C6H6N4O2 (P-1) by r²SCAN+rVV10 shifted to the HSE06 gap => onset of direct absorption at 1 per μm 4.00 eV, theoretical onset above band gap 0.13 eV, onset of direct absorption at 10 per μm 4.72 eV, direct absorption at 589 nm 0.00 per μm, efficiency of an ideal solar cell 0.5 μm thick by direct absorption 0.0 %